crystal  case  method  remark  result
bare α-Al2O3(0001)  surface Al atom (bonded to 3 O, and to N of the adsorbate; 0.6 Å above the adsorbate-free surface's top heavy atom; one of 2 alike) beside reacted SiMe2(NMe2)2 (split into C4H12NSi (on Al and O) and C2H6N (on Al)), coverage 0.73 per nm²  HSE06 ΔSCF on r2SCAN+rVV10 geometries  its lab check passed, but had no case like this; other products may be lower  Al 2p3/2 CLS relative to the substrate component -0.75 eV
pristine AlN(101̄0)  surface Al atom (bonded to 3 N, and to N of the adsorbate; level with the adsorbate-free surface's top heavy atom; one of 2 alike) beside reacted SiH(NMe2)3 (split into C4H13N2Si (on Al and N) and C2H6N (on Al)), at a coverage of 1.08/nm²  PBEsol ΔSCF on r2SCAN+rVV10 geometries  its lab check passed, but had no case like this; other products may be lower  Al 2p3/2 CLS relative to the substrate component 0.09 eV
pristine RuAl(110)  Al atom (bonded to 3 C, and to 2 Ru and Al of the surface) of intact adsorbed AlEt3, at a coverage of 1.00/nm²  RPBE ΔSCF on r2SCAN+rVV10 geometries  not checked against measurements  core-level Al 2p3/2 binding-energy shift (relative to Al bonded to 3 C in gaseous AlEt3, after adding the adsorbate-free surface's work function) -1.95 eV
pristine NiAl(110)  surface Al atom (bonded to 6 Ni and 4 Al, and to Br of the adsorbate; level with the adsorbate-free surface's top heavy atom) beside adsorbed atomic Br, at a coverage of 1.08/nm²  RPBE ΔSCF on r2SCAN+rVV10 geometries  its lab check passed, but had no case like this  Al 2p3/2 CLS relative to the substrate component 0.36 eV
gaseous hydridodimethylaluminium (AlHMe2)  Al atom (bonded to H and 2 C), single molecule in vacuum  RPBE ΔSCF on r2SCAN+rVV10 geometries  its lab check passed, but lacked some of these elements  Al 2p3/2 CLS relative to Al coordinated to 3 Cl in an isolated AlCl₃ molecule -2.64 eV